compound & system & theory & remark & formation energy at charge +1 [eV] & formation energy at charge -1 [eV] \\
\hline
low-density amorphous InGaZnO$_{4}$ (5.53 g/cm³) with one O atom replaced by F & fourfold O site in the pristine host with Ga at 1.87 Å and In at 2.11, 2.24 and 2.42 Å, E$_{F}$ = E$_{C}$, ½F$_{2}$ and ½O$_{2}$ as references & r²SCAN & a learned potential made the glass; not checked against measurements; one site in one model; includes a lasting rearrangement of the glass & -1.02 & 1.22 \\